1. LaRu<sub>3</sub>Si<sub>2</sub> (space group P6/mmm): GGA-PBEsol formation energy -0.6 eV per atom